According to r²SCAN, Br impurity at the Σ9 (114)[11̄0] symmetric tilt grain boundary in body-centered cubic Mo (substituting on the most open Mo site, one solute atom per 0.84 nm²) (remark: this method missed its lab check) has a segregation energy relative to a substitutional site in bulk Mo (negative = favorable segregation) of -1.84 eV. At the r²SCAN level, In at the coincidence-site interface joining Mo(110) to TiN(001) (substituting on the most compressed Mo site, one solute atom per 0.84 nm², matched at 12:10 surface cells, rotated by 26.2°, TiN strained by -1.9% and -4.1%) (remark: not checked against measurements; an idealized interface, with no sites tried inside the TiN) shows a segregation energy relative to a substitutional site in bulk Mo (negative = favorable segregation) of 0.00 eV. At the r²SCAN level, Zr at the coincidence interface of Mo(110) with Ta-terminated WC-type TaN(0001) (substituting on the most open Mo site, one solute atom per 1.05 nm², matched at 15:14 surface cells, rotated by 0.4°, TaN strained by 1.4% and -0.7%) (remark: not checked against measurements; an idealized interface, with no sites tried inside the TaN) shows a segregation energy relative to a substitutional site in bulk Mo (negative = favorable segregation) of 0.13 eV.